Simulation summary

DFT (LDA) predicts that a (0001)-oriented film of Co (t ≈ 12 Å, outermost Co atoms replaced with Ir) has a net spin moment of 1.13 μB/atom.

DFT-PBEsol gives KGdO2 (R-3m) a net spin moment of 1.75 μB/atom.

PBE+rVV10L gives a (100)-oriented film of CoFe (ca. 8 Å thick) a net spin moment of 2.25 μB/atom.

PBEsol+U predicts that the (010) surface of CrF2 (P21/c) (6.9 Å film) has a net spin moment of 1.33 μB/atom.

DFT (r2SCAN) predicts that the (100) surface of CoNiCu (I4mm) (6.2 Å film) has a net spin moment of 0.90 μB/atom.

DFT-PBEsol gives the NbFeZn2(110) surface (P4/mmm) (5.8 Å thick layer) a net spin moment of 0.60 μB/atom.

DFT-PBEsol gives the (110) surface of MnFeNi (I4mm) (5.2 Å film) a net spin moment of 2.31 μB/atom.

DFT-PBE predicts that MnFe2CoNi2 (P2/m) has a net spin moment of 1.96 μB/atom.

DFT-PBE gives the (100) surface of SrCoNiAs2 (I-4m2) (4.0 Å film) a net spin moment of 0.15 μB/atom.

DFT-PBEsol gives the (10-10) surface of CoCu (P63/mmc) (4.3 Å film) a net spin moment of 0.84 μB/atom.

DFT-PBE predicts that a (11-20)-oriented film of CrB2 (t ≈ 7 Å, outermost Cr atoms replaced with W) has a net spin moment of 0.00 μB/atom.

rev-vdW-DF2 predicts that a 2D sheet of Mn2P2As3Cl3 (P31m) (2-layer-thick film) has a net spin moment of 0.86 μB/atom.

DFT (LDA) predicts that the (010) surface of TiVO4 (Cmmm) (9.7 Å film) has a net spin moment of 0.17 μB/atom.

DFT-PBE predicts that L12 Fe3Ga has a net spin moment of 1.72 μB/atom.

DFT-PBEsol gives RbSmTe2 (R-3m) a net spin moment of 1.25 μB/atom.

DFT-PBE gives the FePd(10-10) surface (R-3m) (6.3 Å thick layer) a net spin moment of 1.67 μB/atom.

PBE+D3(BJ) predicts that a 2D sheet of HfZrVTe6 (Cm) (2-layer-thick film) has a net spin moment of 0.17 μB/atom.

DFT-PBEsol gives a (0001)-oriented film of Fe3Co2 (slab thickness ca. 8 Å, Miller indices {111} in the underlying cubic lattice, Pd substitution at the outermost Co positions) a net spin moment of 2.06 μB/atom.

DFT-PBE gives a (10-10)-oriented film of Ta2C (t ≈ 8 Å, outermost Ta atoms replaced with V) a net spin moment of 0.36 μB/atom.

PBE+D3(BJ) predicts that a 2D sheet of VPt2Se6 (C2/m) (1-layer) has a net spin moment of 0.12 μB/atom.

DFT-PBEsol gives the Co2NiAl(100) surface (I4/mmm) (7.0 Å thick layer) a net spin moment of 0.73 μB/atom.

WC gives 2H-BaCoO3 (P63/mmc) a net spin moment of 0.20 μB/atom.

DFT-PBE predicts that a (001) film of MoFe2B4 (about 12 Å thick, with Os for the outermost Fe) has a net spin moment of 0.08 μB/atom.

DFT-PBE gives a (001)-oriented film of Fe2NiO3 (t ≈ 13 Å, outermost Fe atoms replaced with Cu) a net spin moment of 1.08 μB/atom.

WC gives a (111) film of Ag (about 7 Å thick, with Co for the outermost Ag) a net spin moment of 1.26 μB/atom.

rVV10 gives CdCl2-type CoCl2 a net spin moment of 1.00 μB/atom.

DFT-PBE gives the (100) surface of GdRuPdSi2 (I-4m2) (6.1 Å film) a net spin moment of 1.42 μB/atom.

PW91 gives the Ni2Cu3(001) surface (C2/m) (15.9 Å thick layer) a net spin moment of 0.07 μB/atom.

revPBE gives a (001)-oriented film of MnB (t ≈ 8 Å, outermost Mn atoms replaced with Cr) a net spin moment of 0.65 μB/atom.

DFT-PBE predicts that a (100)-oriented film of RhCo (~8 Å thick ({0001} of the parent hexagonal lattice), outermost Co replaced by Ni) has a net spin moment of 0.98 μB/atom.

DFT-PBE gives the Fe5Ni2(100) surface (C2/m) (12.2 Å thick layer) a net spin moment of 2.02 μB/atom.

DFT-PBEsol predicts that the (101) surface of BaCr2As2 (I4/mmm) (11.5 Å film) (remark: not the ground state; doubtful) has a net spin moment of 0.96 μB/atom.